Calculated properties

transition-state theory on r2SCAN+rVV10 (no better than guessing on published processes) gives the initial uptake of bis(ethylcyclopentadienyl)ruthenium after the inhibitor aniline (100 Pa; a full layer wherever it stays) on bare Ru(0001) surface versus a methylated amorphous SiO$_{2}$ surface used to model SiOCH, with 2.8 Si-CH$_{3}$ and 1.4 OH per nm² (precursor at 10 Pa) (remark: this method missed its lab check on sticking probabilities; first steps on ideal surfaces, not a film's selectivity; one patch of a glass that a learned potential made; the slab may have a lower form; this approach missed its lab check on selectivity; uptake on Ru(0001) may be too high; uptake on SiOCH is rough) a log10 of the uptake rate on Ru(0001) over that on SiOCH (250 °C) of 18.6 and a log10 of the uptake rate on Ru(0001) over that on SiOCH (350 °C) of 15.6.